Simulation summary

According to r2SCAN+rVV10, an MFM capacitor at V = 0 (film: Pca21 Hf₀.₅Zr₀.₅O₂ (111), both electrodes: Ru (0001)) (6 cation planes thick, ordered alloy, hcp Ru strained to fit the film, abrupt single-domain model, polarization counted from cubic fluorite, polarized from bottom to top, with one added O atom just above cation plane 5 from the bottom (by its place in the cubic fluorite), one per 45 Å², neutral cell, planes counted from the interface that the polarization points away from) (remark: not checked against measurements) has a density of states at the Fermi level in cation plane 1 of 0.088 per eV per cation, a density of states at the Fermi level in cation plane 2 of 0.0054 per eV per cation, a density of states at the Fermi level in cation plane 3 of 0.00028 per eV per cation, a density of states at the Fermi level in cation plane 4 of 0.00029 per eV per cation, a density of states at the Fermi level in cation plane 5 of 0.0071 per eV per cation and a density of states at the Fermi level in cation plane 6 of 0.12 per eV per cation.